Calculated properties

Compound; Functional; Remark; Result
interface of InAlN (In content 18.75%) with AlN on a (0001) AlN substrate; HSE06 + SOC; this method failed a lab check: barrier for holes; valence band offset ΔE_v (positive if lower in AlN) 0.426 eV
interface of In0.3125Al0.4375Ga0.25N with InAlN (In content 31.25%) on a (10−10) Mg0.25Zn0.75O substrate; HSE06 + SOC; this method failed a lab check: barrier for holes; valence band offset ΔE_v (positive if lower in In0.3125Al0.6875N) 0.078 eV
InAs0.125Sb0.875/In0.5625Ga0.4375Sb on In0.5625Ga0.4375Sb(110); HSE06 + SOC; -; "valence band offset ΔE_v (positive if lower in In0.5625Ga0.4375Sb) 0.054 eV; calculated band gap E_g of InAs0.125Sb0.875 0.064 eV"
interface of AlGaN (Al content 18.75%) with InAlN (In content 18.75%) on a (0001) GaN substrate; HSE06 + SOC; this method failed a lab check: barrier for holes; valence band offset ΔE_v (positive if lower in In0.1875Al0.8125N) 0.255 eV